Simulation summary

uncovered (0001) face of cobalt, O atom (bonded to 3 Co of the surface; one of 3 alike) of reacted O3 (split into 3 × O (on Co)), adsorption density 1.19 nm⁻² | r²SCAN+rVV10 (remark: other products may be lower) | shortest O–Co_surf bond distance: 1.85 Å | longest O–Co bond length to the surface: 1.86 Å | vertical position with respect to the top non-H surface atom prior to adsorption: 1.2 Å